First-principles data

gaseous InMe2(NHMe), name: dimethyl(methylamido)indium | G0W0@ωB97X-D3(BJ)//ωB97X-D3(BJ) (remark: not checked against measurements) | binding energy of occupied level 2 (counted from the highest, with levels of like energy grouped) 9.5 eV | binding energy of occupied level 3 (counted from the highest, with levels of like energy grouped) 10.3 eV | binding energy of occupied level 4 (counted from the highest, with levels of like energy grouped) 12.8 eV | binding energy of occupied level 5 (counted from the highest, with levels of like energy grouped) 13.7 eV | binding energy of occupied level 6 (counted from the highest, with levels of like energy grouped) 14.0 eV | binding energy of occupied level 7 (counted from the highest, with levels of like energy grouped) 14.3 eV